| Compound | Symmetry | Case | Method | Remark | Result |
|---|---|---|---|---|---|
| β-RbSmMo2O8 | - | molybdenum antisite on the samarium site | r2SCAN with HSE06 band edges | - | zero phonon line (hole capture at charge 0) 2.98 eV; relaxation energy (hole capture at charge 0) 0.73 eV; mean phonon energy (hole capture at charge 0) 86 meV; classical barrier to nonradiative capture (hole capture at charge 0) 1.72 eV; emission peak if radiative (hole capture at charge 0) 2.24 eV; emission width at 300 K (hole capture at charge 0) 0.61 eV |
| Sc0.75Mo0.25N | Fm-3m | random alloy | DFT (r2SCAN) | - | mean sizes of spin moments in atomic spheres (Mo) 0.51 μB |
| N8 Sc5 Ti3 | R-3m, #166 | - | DFT (r2SCAN) | - | volume 10.5 Å³ per atom |
| La5 O12 Pd2(001) | C2/m, #12 | terminated by LaO2 over 2 O and, on the other side, terminated by La over 2 O | DFT (r2SCAN) | - | mean surface energy 1.00 J/m²; mean tensile surface stress averaged over directions 0.3 N/m |
| double perovskite Ba2TmNbO6 | - | nitrogen-on-oxygen substitution | r2SCAN with HSE06 band edges | further charges may be stable | unpaired electrons (charge +3) 0.00; unpaired electrons (charge +2) 1; unpaired electrons (charge 0) 1; unpaired electrons (charge -1) 0.00 |
| Ag2 In2 Se3 Te1 | C2, #5 | hydrogen interstitial, in the growth that favours it most | r2SCAN+rVV10 with HSE06 band edges | - | formation energy with Fermi level at valence band top (charge +1) 0.85 eV; formation energy with Fermi level at valence band top (charge 0) 1.76 eV; formation energy with Fermi level at valence band top (charge -1) 2.80 eV |
| Cu2 Hg1 S2 Se2 Sn1 | C2, #5 | - | DFT (r2SCAN) | - | states at Fermi level with spin-orbit coupling 0.005 per eV per atom |
| calcium orthostannate (Ca2SnO4) | Pbam, #55 | (110) face, terminated by Ca over O, from the bulk band edges | DFT (r2SCAN) | - | electron affinity 1.21 eV |